## OH-terminated amorphous SiO2 (4.1 OH nm⁻²), surface O atom (bonded to Si, and to Si of the adsorbate; 0.3 Å below the adsorbate-free surface's top heavy atom; one of 2 alike) beside the adsorbed product of the step O-H* + O-SiMe2(NMe2)* → (O)2SiMe2* + HNMe2 (earlier: SiMe2(NMe2)2 binds at O-H and loses NMe2 as HNMe2), adsorbate coverage of 0.69 per nm²
PBEsol ΔSCF on r2SCAN+rVV10 geometries results
remark: its lab check passed, but had no case like this; one small patch, and a learned potential made the glass; the surface is metastable, as it has a lower form; the product may have lower forms
O 1s core ionization energy (relative to the vacuum level of the surface with no adsorbate, calibrated using one experimental peak): 537.97 eV
O 1s chemical shift referenced to the substrate's own O 1s line: -0.19 eV